DFT results

| compound | symmetry | method | remark | onset of direct absorption at 1 per μm [eV] | calculated onset above band gap [eV] | onset of direct absorption at 10 per μm [eV] | direct absorption at 589 nm [per μm] | efficiency of an ideal solar cell 0.5 μm thick by direct absorption [%] |
|---|---|---|---|---|---|---|---|---|
| C10H10ClNO4 | P21/m | r2SCAN+rVV10 shifted to the HSE06 gap | - | 4.35 | 0.37 | 4.74 | 0.00 | 0.0 |
| Zn2SiS4 | I-42m | r2SCAN shifted to the HSE06 gap | - | 4.39 | 0.28 | 4.92 | 0.00 | 0.0 |
| DyMoO4Cl | C2/m | r2SCAN shifted to the HSE06 gap | 4f levels left out | 4.43 | 0.63 | 5.06 | 0.00 | 0.0 |
| C17H13F4NO | P-1 | r2SCAN+rVV10 shifted to the HSE06 gap | - | 3.61 | 0.01 | 3.61 | 0.00 | 0.9 |
| Mn(NH3)2Br2 | C2/m | r2SCAN+U+rVV10 shifted to the HSE06 gap | - | 5.06 | 0.62 | 5.14 | 0.00 | 0.0 |
| BaCdCoF6 | P-31c | r2SCAN+U shifted to the HSE06 gap | - | 5.84 | 1.53 | 7.66 | 0.00 | 0.0 |
| C14H14N2O5 | P-1 | r2SCAN+rVV10 shifted to the HSE06 gap | - | 3.70 | 0.32 | 3.97 | 0.00 | 0.8 |
| RbHoMgBr6 | P-31c | r2SCAN+rVV10 shifted to the HSE06 gap | 4f levels left out | 5.72 | 0.03 | 5.87 | 0.00 | 0.0 |